With r2SCAN, we obtain for Li2PdO2 (Immm) a bulk modulus B0 of 102 GPa.
With r2SCAN, we obtain for LiInGe2O6 (Pbca) a bulk modulus B0 of 89 GPa.
Calculations on Ti8CoOs3 (P4/mmm) with r2SCAN yield a bulk modulus B0 of 173 GPa.
With r²SCAN+rVV10, we obtain for Ag12Zn11In12WSe36 (Cm) a bulk modulus B0 of 57 GPa.
Calculations on Li3PdAu4 (P4/mmm) with r2SCAN yield a bulk modulus B0 of 81 GPa.
Calculations on NaMo3Te3 (P6_3/m) with r2SCAN yield a bulk modulus B0 of 35 GPa.
With r2SCAN, we obtain for BaMg3Pt2 (C2/m) a bulk modulus B0 of 59 GPa.
With r²SCAN+rVV10, we obtain for La5AgTe4 (Immm) a bulk modulus B0 of 58 GPa.
Calculations on Sr6Nb2O11 (P1) with r2SCAN yield a bulk modulus B0 of 99 GPa.
Calculations on Pr2MgSb4 (P-4m2) with r²SCAN+rVV10 yield a bulk modulus B0 of 58 GPa.
Calculations on TaGeSi (P3_212) with r2SCAN yield a bulk modulus B0 of 179 GPa.
With r2SCAN, we obtain for Dy2Ga2Al (C2/m) a bulk modulus B0 of 80 GPa.